First-principles data

harmonic transition-state theory on RPBE//rev-vdW-DF2 run on elementary step *C2H5 → *C2H4 + *H on the Si/Ti-terminated (131) facet of TiSi2 (C54 structure, a < b < c) finished: log10(k_f/s⁻¹) at 200 °C = 7.5, log10(k_f/s⁻¹) at 300 °C = 8.6, log10(k_f/s⁻¹) at 400 °C = 9.3, common logarithm of the rate constant of the back reaction in s⁻¹ per site, at 300 °C and unit coverages = 10.6
DFT (r2SCAN) run on ZrSiO4 [I41/amd], vacancy of Zr next to interstitial H, charge -3, C1 symmetry, local vibrational mode: the only one, mainly a stretch of O-H finished: mode kinetic energy fraction on the defect H = 0.94, squared amplitude of the normalised mass-weighted eigenvector on one O atom at a distance of 0.97 Å from the defect H = 0.06, polar angle θ of the displacement relative to c (defect H) = 85 °
DD-r²SCAN run on β-gallium oxide [C2/m], complex of interstitial H and a C-on-O substitution, O site with 3 Ga ligands, mean bond length 1.91 Å, net spin moment 0 μB when the charge is +1 and 1 μB when it is 0, metastable geometry at charge +1 (remark: a lower electronic state was found; one charge is never the lowest (negative U); the host also self-traps holes; such values missed their lab check) finished: vertical optical emission energy, defect to valence band, charge 0 before capture = 0.63 eV
r²SCAN on r²SCAN+rVV10 geometries run on bare hexagonal La2O3(0001), surface O atom (bonded to 4 La; 0.9 Å below the adsorbate-free surface's top heavy atom) beside reacted HBr (split into Br (on La) and H (on O)), coverage 0.83 per nm² (remark: other products may be lower) finished: initial-state Bader charge of O (no core hole) = -1.36 e
HSE06-D3(BJ)//r²SCAN+rVV10 run on amorphous SiO2 presenting 1.4 free OH per nm², reaction Si* + Hacac(g) → Si(acac)* + H* (on O) at a top Si atom (originally bonded to 4 O), 1.45 nm² surface cell (remark: not checked against measurements; another Si also takes a fifth neighbour, which the equation doesn't show; one patch of a glass that a learned potential made; the site is in a strained three-membered ring; the surface is metastable, as it has a lower form) finished: ΔE of ligand uptake = -2.21 eV
DFT (r2SCAN) run on cation-codoped polar orthorhombic ZrO2 containing Mg (6.25% of cation sites) and W (6.25% of cation sites), fully relaxed (zero stress), one Zr28Mg2W2O64 SQS realization, single ferroelectric domain, Voigt axes 1 ∥ long lattice vector and 3 ∥ P counted from fluorite (remark: not checked against measurements) finished: elastic stiffness C11 = 285 GPa, elastic stiffness C22 = 360 GPa, elastic stiffness C33 = 359 GPa, elastic stiffness C23 = 113 GPa, elastic stiffness C13 = 74 GPa, elastic stiffness C12 = 106 GPa
HSE06 on r²SCAN+rVV10 geometries run on strontium-doped tetragonal ZrO2 (space group P42/nmc) with Sr on 6.25% of its cation sites and compensating vacancies on 3.12% of its O sites, ε_xx = ε_yy = -2% referred to the polar phase's (001) plane, this phase's own lowest-energy orientation, one SQS realization, Zr30Sr2O62 (remark: not checked against measurements) finished: E_HOMO − E_HOMO(polar Pca2_1 film), anion-aligned = -0.03 eV, conduction-band offset relative to the polar Pca21 film (anion-aligned) = 0.49 eV
hybrid DFT (HSE06) run on hexagonal gallium nitride, complex of a Zn-on-Ga substitution and a Mn-on-Ga substitution, charge 0, spin 3/2, about Cs symmetry, nucleus: Mn with 4 N at 1.81 to 1.94 Å, part of the defect and with the most spin finished: local spin population from Voronoi analysis = 3.104 electrons, N_s↑ − N_s↓ in the atom's PAW sphere = 0.021 electrons, local p-channel spin population (PAW-sphere projection) = 0.022 electrons, d-orbital spin population in the atom's PAW sphere = 3.006 electrons